Computed values

Formula & Space group & System & Theory & Remark & Result \\
\hline
Ir3 Si7 & No. 229 & - & r²SCAN & - & V$_{zz}$(Ir) -1.03 ×10²¹ V/m²; Ir quadrupolar asymmetry parameter η$_{Q}$ 0.00; absolute value of the nuclear quadrupole coupling constant of iridium 20.3 MHz; highest pure quadrupole resonance frequency of iridium 10.1 MHz \\
Ia$\bar{3}$d Y$_{3}$Al$_{5}$O$_{12}$ (110) with a Fm$\bar{3}$m Ba$_{2}$MgWO$_{6}$ (110) overlayer & - & - & r2SCAN+rVV10 & - & work of separation 1.25 J m⁻²; interface dipole barrier -0.36 eV \\
lanthanum diselenide & No. 129 & p-type transport & r2SCAN with spin–orbit coupling & The undoped crystal's own electrons and holes change the coefficient by 10 μV/K or more up to 10²⁰ per cm³ at 300 K, up to 10²¹ at 600 K and up to 10²¹ at 900 K, and the second set's often at heavier doping and lower temperature too. Those values hang on the overlap, and on giving electrons and holes the same relaxation time. r2SCAN can close a real gap & Seebeck coefficient (1e+20 cm⁻³ doping, 600 K) 1 μV/K \\
Ca1 Ge1 Pt1 Zn2 & No. 44 & - & r²SCAN & - & V$_{zz}$(Pt) -5.78 ×10²¹ V/m²; Pt quadrupolar asymmetry parameter η$_{Q}$ 0.57 \\
Ge1 N1 V2 & No. 194 & - & r2SCAN with spin–orbit coupling & - & magnetocrystalline anisotropy constant -0.016 MJ/m³; MCA energy -0.0024 meV per magnetic atom \\
La4AuAsSe2 & P2/m & - & r2SCAN+rVV10 & - & V$_{zz}$(Au) -11.9 ×10²¹ V/m²; Au quadrupolar asymmetry parameter η$_{Q}$ 0.94; absolute value of the nuclear quadrupole coupling constant of gold 157 MHz; highest pure quadrupole resonance frequency of gold 89.7 MHz \\
LN-type zinc metatitanate & - & substitutional aluminum impurity at the zinc site, in the growth that favours it most & r2SCAN with HSE06 band edges & further charges may be stable & formation energy with the Fermi level at midgap -0.57 eV \\
Bi1 Ce1 Li2 S4 & No. 10 & - & r2SCAN shifted to the HSE06 gap & - & calculated optical absorption onset relative to E$_{g}$ 0.46 eV; maximum theoretical PV efficiency for a 0.5-micrometer-thick absorber (direct absorption only) 3.7 % \\
Ag3 Cl2 Po2 & No. 12 & - & r2SCAN+rVV10 & - & VLT (10 nm film) 58 % \\
Ge1 O2 V1 & No. 12 & - & r²SCAN & - & Weiss temperature -57 K \\
Co1 Mn3 Ti4 & No. 47 & - & r²SCAN & - & T$_{C}$ 918 K; mean-field critical temperature 1170 K; Weiss temperature 1090 K; energy span of the magnon dispersion 684 meV; magnon stiffness 1720 meV Å²; exchange stiffness constant 20 pJ/m \\
Mn1 Ru3 V4 & No. 123 & - & r2SCAN with spin–orbit coupling & - & orbital contribution to the Mn magnetic moment with spins oriented along the c axis 0.013 Bohr magnetons; orbital magnetic moment of manganese with spins along the a axis 0.013 Bohr magnetons \\
Mn1 Rh3 Y2 & No. 166 & - & r2SCAN with spin–orbit coupling & - & m$_{L}$(Y) with the spin axis along [0.50 1 −0.19] 0.003 Bohr magnetons; m$_{L}$(Mn) with the spin axis along [0.50 1 −0.19] 0.014 Bohr magnetons; orbital magnetic moment of yttrium with spins along the a axis 0.003 Bohr magnetons; orbital magnetic moment of manganese with spins along the a axis 0.020 Bohr magnetons; orbital magnetic moment of rhodium with spins along the a axis 0.007 Bohr magnetons \\
I1 Te1 V1 & No. 11 & - & r2SCAN with spin–orbit coupling & - & orbital magnetic moment of vanadium with spins along the b axis -0.017 Bohr magnetons; orbital magnetic moment of tellurium with spins along the b axis 0.031 Bohr magnetons; orbital magnetic moment of iodine with spins along the b axis 0.014 Bohr magnetons; m$_{L}$(V) with the spin axis along [1 0 0.23] 0.001 Bohr magnetons; m$_{L}$(I) with the spin axis along [1 0 0.23] 0.012 Bohr magnetons \\
Cd4 Se3 Te1 & No. 160 & - & r2SCAN+rVV10 & - & u$_{rms}$ of Cd along c at 298 K 0.162 Å; root mean square atomic displacement (Cd, ⊥ c, 298 K) 0.157 Å; u$_{rms}$ of Te along c at 298 K 0.145 Å; root mean square atomic displacement (Te, ⊥ c, 298 K) 0.155 Å; u$_{rms}$ of Se along c at 298 K 0.143 Å; root mean square atomic displacement (Se, ⊥ c, 298 K) 0.133 Å \\
Co1 Fe1 Ge4 & No. 65 & - & r2SCAN with spin–orbit coupling & - & orbital magnetic moment of iron with spins along the a axis 0.010 Bohr magnetons; orbital magnetic moment of cobalt with spins along the a axis 0.027 Bohr magnetons; orbital magnetic moment of iron with spins along the b axis 0.017 Bohr magnetons \\